Calculated properties

r²SCAN+rVV10 gives the (100) Sn$_3$SbSe$_6$ surface in P2$_1$/m an E$_{surf}$ of 0.29 J/m^2.